First-principles data

## Ag2SnSe3 (space group Cm, No. 8), In on the Sn site, 1 in 6
r²SCAN results
unit-cell edge length a: 7.421 Å
cell length b: 12.77 Å
lattice constant c: 7.040 Å
mean dopant–neighbour distance over the 4 closest atoms: 2.609 Å
change in average atomic volume: -0.482 %

## Tl2HfBr2I4 (space group C2/m, No. 12)
HSE results
unit-cell edge length a: 13.55 Å
cell length b: 8.189 Å
lattice constant c: 8.151 Å
crystal density: 5.727 g/cm3
average nearest-neighbor distance ⟨d_NN⟩: 2.914 Å
angle between the a and c axes of the conventional cell: 126.5 deg

## Hf2ZrRhAu2Al3 (space group Amm2, No. 38), Ta on the Zr site, 1 in 4
r²SCAN results
unit-cell edge length a: 4.097 Å
cell length b: 11.62 Å
lattice constant c: 6.682 Å
mean dopant–neighbour distance over the 11 closest atoms: 2.981 Å
change in average atomic volume: -0.792 %

## wurtzite-stannite Cu2ZnGeS4 (space group Pmn21), V substituting for Zn, 1 in 4
HSE results
unit-cell edge length a: 7.584 Å
cell length b: 6.504 Å
lattice constant c: 6.183 Å
mean dopant–neighbour distance over the 4 closest atoms: 2.430 Å
change in average atomic volume: 0.673 %

## Ga8As3Sb5 (space group Amm2), Te substituting for Sb (site 3 of 4), 1 in 10
r²SCAN results
unit-cell edge length a: 4.247 Å
cell length b: 8.487 Å
lattice constant c: 23.80 Å
mean dopant–neighbour distance over the 4 closest atoms: 2.743 Å
change in average atomic volume: 1.272 %

## Cs2PoI6 (space group Fm-3m), Hf substituting for Po, 1 in 4
r²SCAN results
unit-cell edge length a: 11.95 Å
mean dopant–neighbour distance over the 6 closest atoms: 2.851 Å
change in average atomic volume: -1.302 %

## ScHfPd6 (space group P4/mmm), Au substituting for Pd (next to 4 Hf and 8 Pd), 1 in 24
r²SCAN results
unit-cell edge length a: 3.988 Å
lattice constant c: 7.940 Å
mean dopant–neighbour distance over the 12 closest atoms: 2.826 Å
change in average atomic volume: 0.446 %

## Pt2AuSn6 (space group P-31m, No. 162)
r²SCAN results
unit-cell edge length a: 6.731 Å
lattice constant c: 5.746 Å
crystal density: 9.569 g/cm3
average nearest-neighbor distance ⟨d_NN⟩: 2.686 Å
shortest interatomic distance: 2.671 Å

## B4P2AsSb (space group P-4m2, No. 115)
r²SCAN results
unit-cell edge length a: 3.368 Å
lattice constant c: 9.603 Å

## TaPt2Se5Te (space group Cm, No. 8), Sb on the Te site, 1 in 6
r²SCAN+D3(BJ) results
unit-cell edge length a: 13.56 Å
cell length b: 3.615 Å
lattice constant c: 8.569 Å
mean dopant–neighbour distance over the 3 closest atoms: 2.800 Å
change in average atomic volume: 0.191 %

## In3Te (space group P4/mmm)
r²SCAN results
unit-cell edge length a: 4.013 Å
lattice constant c: 7.146 Å
crystal density: 6.811 g/cm3
average nearest-neighbor distance ⟨d_NN⟩: 3.341 Å
shortest interatomic distance: 3.328 Å

## Mn3Ga (space group P21/m)
GGA-PBEsol results
remark: doubtful
unit-cell edge length a: 5.033 Å
cell length b: 4.143 Å
lattice constant c: 5.036 Å

## L12 CoPt3, Ga on the Pt site, 4.17% Ga
GGA-PBEsol results
unit-cell edge length a: 3.827 Å
mean dopant–neighbour distance over the 12 closest atoms: 2.694 Å
change in average atomic volume: -0.313 %

## InS (space group Pnnm, No. 58), Pb on the In site, 1 in 16
r²SCAN results
unit-cell edge length a: 4.565 Å
cell length b: 10.85 Å
lattice constant c: 3.981 Å
mean dopant–neighbour distance over the 4 closest atoms: 2.790 Å
change in average atomic volume: -0.676 %

## CaNiAsN (space group P4/nmm, No. 129)
r²SCAN results
unit-cell edge length a: 3.691 Å
lattice constant c: 8.667 Å

## In3GaBi4 (space group P-43m), Zn substituting for Ga, 1 in 4
r²SCAN results
unit-cell edge length a: 6.447 Å
mean dopant–neighbour distance over the 10 closest atoms: 3.180 Å
change in average atomic volume: -0.516 %

## Cr3Si-type Nb3Al, Pd on the Al site, 1 in 16
r²SCAN results
unit-cell edge length a: 5.183 Å
mean dopant–neighbour distance over the 12 closest atoms: 2.909 Å
change in average atomic volume: -0.058 %

## CdHg2Zn2Te5 (space group Cm, No. 8)
GGA-PBEsol results
unit-cell edge length a: 7.746 Å
cell length b: 4.472 Å
lattice constant c: 18.50 Å

## MgZr2As2 (space group P4/mbm)
r²SCAN results
unit-cell edge length a: 7.344 Å
lattice constant c: 3.606 Å

## pyrochlore La2Sn2O7, Si on the O site (next to 2 Sn), 1 in 28
HSE results
unit-cell edge length a: 10.83 Å
mean dopant–neighbour distance over the 2 closest atoms: 2.394 Å
change in average atomic volume: 3.639 %

## SnW2MoS8 (space group Pmm2), Ta substituting for W (site 1 of 2), 1 in 4
r²SCAN+D3(BJ) results
unit-cell edge length a: 3.281 Å
cell length b: 12.11 Å
lattice constant c: 5.860 Å
mean dopant–neighbour distance over the 6 closest atoms: 2.465 Å
change in average atomic volume: 0.750 %

## LaPd2SbP (space group Cmme), Cu substituting for Pd (5-fold site), 1 in 12
r²SCAN results
unit-cell edge length a: 6.394 Å
cell length b: 6.394 Å
lattice constant c: 9.997 Å
mean dopant–neighbour distance over the 5 closest atoms: 2.455 Å
change in average atomic volume: -0.500 %

## cubic CaSiO3 perovskite (space group Pm-3m)
HSE results
unit-cell edge length a: 3.567 Å

## V3Cu2 (space group I4/mmm, No. 139)
r²SCAN results
unit-cell edge length a: 3.011 Å
lattice constant c: 13.83 Å

## Pd3CuGa2 (space group C2/c, No. 15)
r²SCAN results
unit-cell edge length a: 7.293 Å
cell length b: 13.16 Å
lattice constant c: 5.118 Å

## Pb4Sn3S2Te5 (space group P1, No. 1)
GGA-PBEsol results
unit-cell edge length a: 4.402 Å
cell length b: 9.870 Å
lattice constant c: 10.79 Å

## HgZnTe2 (space group Pmn2_1, No. 31), Bi on the Te site (next to 3 Hg and 1 Zn), 1 in 16
r²SCAN results
unit-cell edge length a: 4.456 Å
cell length b: 8.979 Å
lattice constant c: 6.376 Å
mean dopant–neighbour distance over the 4 closest atoms: 2.763 Å
change in average atomic volume: 0.315 %

## Mn2Pd6Sn (space group P-1, No. 2), Mo on the Mn site, 1 in 8
GGA-PBEsol results
unit-cell edge length a: 4.700 Å
cell length b: 4.832 Å
lattice constant c: 6.249 Å
mean dopant–neighbour distance over the 12 closest atoms: 2.745 Å
change in average atomic volume: 0.004 %

## Pt5Cu3 (space group P1, No. 1)
r²SCAN results
unit-cell edge length a: 4.688 Å
cell length b: 4.698 Å
lattice constant c: 5.400 Å

## Cd3Hg2Se2Te3 (space group Cm, No. 8), vanadium on the Cd site (next to 4 Te), 1 in 9
r²SCAN results
unit-cell edge length a: 14.95 Å
cell length b: 4.519 Å
lattice constant c: 11.09 Å
mean dopant–neighbour distance over the 4 closest atoms: 2.705 Å
change in average atomic volume: -0.598 %

## Na19Li12Mg (space group Fm-3m, No. 225)
GGA-PBEsol results
unit-cell edge length a: 15.61 Å

## YPt3P (space group Pm)
r²SCAN results
unit-cell edge length a: 3.976 Å
cell length b: 3.978 Å
lattice constant c: 5.486 Å